DFT results

- Pd2Si (P-62m), O_i migration: r2SCAN meta-GGA (remark: not checked against measurements; reaching this path from the most stable site may cost more) migration barrier for diffusion along [001] (without zero-point energy) 1.04 eV, migration barrier for diffusion along [001] (with zero-point energy) 1.04 eV
- Ti2N (P42/mnm), C_i migration, at rest C takes a site of N and pushes that atom out: r2SCAN meta-GGA (remark: not checked against measurements; the lowest interstitial has a host atom off its site, which may take a high barrier to reach; in the undisturbed crystal it would dissolve less, bind to vacancies much more strongly and perhaps move faster; reaching this path from the most stable site may cost more) migration barrier for diffusion along [001] (without zero-point energy) 0.83 eV, migration barrier for diffusion along [001] (with zero-point energy) 0.81 eV